{"compound": "HfAlB4", "space_group": "P6/mmm", "system": "(0001) surface, another cut", "method": "r²SCAN", "surface energy γ [J m-2]": 2.08}
{"compound": "BePt(110)", "space_group": "Pm-3m, No. 221", "method": "GGA-PBE", "surface energy γ [J m-2]": 1.62}
{"compound": "N2OsRe4Ti(10-11)", "space_group": "P-3m1, No. 164", "method": "r²SCAN", "surface energy γ [J m-2]": 3.06}
{"compound": "B2Ir3Th(10-11)", "space_group": "P6/mmm, No. 191", "method": "r2SCAN+rVV10", "surface energy γ [J m-2]": 2.14}
{"compound": "PPd2(10-11)", "space_group": "P-62m, No. 189", "method": "r²SCAN", "surface energy γ [J m-2]": 0.81}
{"compound": "Hf4NaPd2Tc3(001)", "space_group": "P4/mmm, No. 123", "method": "r²SCAN", "surface energy γ [J m-2]": 0.60}
{"compound": "CsN3(111)", "space_group": "Pnma, No. 62", "method": "r2SCAN+rVV10", "surface energy γ [J m-2]": 0.18}
{"compound": "nickeline (AsNi)", "space_group": "P63/mmc, No. 194", "system": "(11-20) surface, spin polarisation off", "method": "GGA-PBE", "surface energy γ [J m-2]": 0.77}
{"compound": "B2Os3Y(20-21)", "space_group": "P6/mmm, No. 191", "method": "GGA-PBE", "surface energy γ [J m-2]": 2.38}
{"compound": "Hf2N2Po(100)", "space_group": "C2/c, No. 15", "method": "r2SCAN+rVV10", "surface energy γ [J m-2]": 0.81}
{"compound": "DyRuSi(001)", "space_group": "P4/nmm, No. 129", "method": "r²SCAN", "surface energy γ [J m-2]": 0.79}
{"compound": "CaCoSi6U(001)", "space_group": "P4mm, No. 99", "method": "r²SCAN", "surface energy γ [J m-2]": 1.21}
{"compound": "AlO4Ta(011)", "space_group": "P2/c, No. 13", "method": "r²SCAN", "surface energy γ [J m-2]": 1.29}
{"compound": "CaRuSi3(112)", "space_group": "I4mm, No. 107", "method": "r²SCAN", "surface energy γ [J m-2]": 1.24}
{"compound": "InSbO4", "space_group": "P2/c", "system": "(11-1) surface", "method": "r2SCAN+rVV10", "surface energy γ [J m-2]": 1.34}
{"compound": "PPt5Zn(112)", "space_group": "P4/mmm, No. 123", "method": "r²SCAN", "surface energy γ [J m-2]": 1.57}
{"compound": "RaPtP", "space_group": "P213", "system": "(210) surface", "method": "r²SCAN", "surface energy γ [J m-2]": 0.60}
{"compound": "OSiYb3(011)", "space_group": "Pnma, No. 62", "method": "r2SCAN+rVV10", "surface energy γ [J m-2]": 1.36}
{"compound": "NiScSi3(100)", "space_group": "Cmmm, No. 65", "system": "spin polarisation off", "method": "r²SCAN", "surface energy γ [J m-2]": 1.63}
{"compound": "SmPt3Si", "space_group": "P4mm", "system": "(001) surface", "method": "r²SCAN", "surface energy γ [J m-2]": 1.44}
{"compound": "Cl3In(001)", "space_group": "C2/m, No. 12", "method": "r2SCAN+rVV10", "surface energy γ [J m-2]": 0.09}
{"compound": "BaNiO6Po(0001)", "space_group": "P312, No. 149", "system": "spin polarisation off", "method": "r2SCAN+rVV10", "surface energy γ [J m-2]": 0.99}
{"compound": "Ba2CaPd2(110)", "space_group": "P4/mbm, No. 127", "method": "r²SCAN", "surface energy γ [J m-2]": 0.53}
{"compound": "AcZnSi", "space_group": "I41md", "system": "(112) surface", "method": "r²SCAN", "surface energy γ [J m-2]": 0.93}
{"compound": "BeCuLa3S6(10-11)", "space_group": "P63, No. 173", "method": "r²SCAN", "surface energy γ [J m-2]": 0.54}
{"compound": "Li2O12Ta3W(010)", "space_group": "Cmm2, No. 35", "method": "r²SCAN", "surface energy γ [J m-2]": 0.64}
{"compound": "LiRaPt2Al2", "space_group": "P-3m1", "system": "(01-11) surface", "method": "r2SCAN+rVV10", "surface energy γ [J m-2]": 0.95}
{"compound": "Ba2Lu4Rh11(0001)", "space_group": "P-3m1, No. 164", "method": "GGA-PBE", "surface energy γ [J m-2]": 0.11}
{"compound": "LiRh3Y2(11-23)", "space_group": "R-3m, No. 166", "method": "r²SCAN", "surface energy γ [J m-2]": 1.45}
{"compound": "Cs2SnO2", "space_group": "P21/c", "system": "(11-1) surface", "method": "r2SCAN+rVV10", "surface energy γ [J m-2]": 0.30}
{"compound": "fcc Ac(211)", "method": "r²SCAN", "surface energy γ [J m-2]": 0.70}
{"compound": "LiCaHf2Sn2", "space_group": "P-4m2", "system": "(001) surface", "method": "GGA-PBE", "surface energy γ [J m-2]": 0.57}